Within GGA-PBE, Nb2AsN in Pc is found to have a density of states within about 0.4 eV of the Fermi level of 0.371 states/eV per atom and an energy of mixing from NbN and NbAs in the I41md structure of 375.8 meV/atom.
Sn substituting for Ga (3-fold site) in LuCoGa5 in P4/mmm (1 in 20) was studied in GGA-PBE, where its density of states within about 0.4 eV of the Fermi level equals 0.360 states/eV per atom.
Within r²SCAN, a gold atom occupying a palladium lattice site in tetragonal RuPd<sub>2</sub>NiGe<sub>2</sub> in P-4m2 (1 of 8 replaced) (remark: doubtful) is found to have a density of states within about 0.4 eV of the Fermi level of 0.629 states/eV per atom.
A neutral Ti vacancy in ZrTiSi2 in Pmc21 (32-atom cell) was studied in GGA-PBEsol, where its density of states within about 0.4 eV of the Fermi level equals 0.442 states/eV per atom.
Within DFT-LDA, a neutral Ta vacancy in WTaS4 in P-3m1 (48-atom cell) is found to have a density of states within about 0.4 eV of the Fermi level of 0.298 states/eV per atom.
A tin atom occupying a germanium lattice site in trigonal Si<sub>2</sub>CGe in P3m1 (1 of 9 replaced) was studied in r²SCAN, where its density of states within about 0.4 eV of the Fermi level equals 0.199 states/eV per atom.
tetragonal Ba<sub>2</sub>TiNbO<sub>6</sub> in P4/mmm was studied in GGA-PBEsol, where its density of states within about 0.4 eV of the Fermi level equals 0.210 states/eV per atom.
A neutral indium-site vacancy (site 3 of 4) in orthorhombic In<sub>3</sub>SbBi<sub>2</sub> in Pmm2 (supercell size: 24 atoms) was studied in DFT-LDA (remark: doubtful), where its density of states within about 0.4 eV of the Fermi level equals 0.400 states/eV per atom.
Within TPSS, hexagonal close-packed La is found to have a density of states within about 0.4 eV of the Fermi level of 1.806 states/eV per atom.
RuCuAl4 in I422 was studied in DFT-LDA, where its density of states within about 0.4 eV of the Fermi level equals 0.493 states/eV per atom.
A zinc atom occupying a silicon lattice site in orthorhombic TiGeSi in F222 (1 of 12 replaced) was studied in GGA-PBEsol, where its density of states within about 0.4 eV of the Fermi level equals 0.422 states/eV per atom.
Within GGA-PBE, a neutral copper-on-aluminum antisite in monoclinic AlCu in C2/m (supercell size: 36 atoms) (remark: doubtful) is found to have a density of states within about 0.4 eV of the Fermi level of 0.336 states/eV per atom.
Within DFT-LDA, orthorhombic Ta<sub>3</sub>Nb<sub>5</sub> in Pmmm is found to have a density of states within about 0.4 eV of the Fermi level of 1.344 states/eV per atom.
hexagonal NiMoP<sub>2</sub> in P6<sub>3</sub>/mmc was studied in GGA-PBE, where its density of states within about 0.4 eV of the Fermi level equals 0.322 states/eV per atom.
Within rSCAN, β-brass (CuZn) in Pm-3m is found to have a density of states within about 0.4 eV of the Fermi level of 0.233 states/eV per atom.
Within optB88-vdW, a zinc atom occupying an indium lattice site in trigonal InAl<sub>3</sub>N<sub>3</sub>As in P3m1 (1 in every 4, with +3% equibiaxial strain parallel to (0001) in the ordered crystal's frame) (remark: doubtful) is found to have a density of states within about 0.4 eV of the Fermi level of 0.076 states/eV per atom.
Sc4Fe3CoRh4 in P2/m was studied in DFT-LDA, where its density of states within about 0.4 eV of the Fermi level equals 0.950 states/eV per atom, its spin polarisation near the Fermi level equals -17.24 % and its largest spin moment on one atom equals 2.231 μB.
Within DFT-LDA, a cadmium atom occupying an aluminum lattice site in trigonal NiAl<sub>2</sub> in P-3m1 (dopant: Cd, 5.56%) is found to have a density of states within about 0.4 eV of the Fermi level of 0.442 states/eV per atom.
An indium atom occupying a titanium lattice site in hexagonal TiMoS<sub>4</sub> in P-6m2 (1 of 4 replaced) was studied in r2SCAN+D3(BJ), where its density of states within about 0.4 eV of the Fermi level equals 0.188 states/eV per atom.
A neutral sulfur-site vacancy in β-NiS (supercell size: 30 atoms) was studied in r²SCAN, where its density of states within about 0.4 eV of the Fermi level equals 0.512 states/eV per atom.
Within r²SCAN, monoclinic Zr<sub>2</sub>CoNiSi<sub>4</sub> in Pm is found to have a density of states within about 0.4 eV of the Fermi level of 0.359 states/eV per atom.
monoclinic TaNbWSi<sub>6</sub> in P2 was studied in GGA-PBE, where its density of states within about 0.4 eV of the Fermi level equals 0.294 states/eV per atom.
B substituting for N (site 3 of 3) in HfZr5N6 in P-6m2 (16.7% B) was studied in DFT-LDA, where its density of states within about 0.4 eV of the Fermi level equals 0.360 states/eV per atom.
Within GGA-PBEsol, Ni substituting for Co (6-fold site) in Co9S8 in Fm-3m (1 in 18) is found to have a density of states within about 0.4 eV of the Fermi level of 0.436 states/eV per atom.